Computed values

[BLYP] tetragonal AgIn₄Ni (#123): E_f = -0.02 eV per atom
[LDA] hexagonal GeNiTa (#186): E_f = -0.41 eV per atom
[PBEsol] monoclinic Al₃GaSe₆ (#8): E_f = -0.74 eV per atom
[PBEsol] rhombohedral AuK₅Sb₂ (#166): E_f = -0.45 eV per atom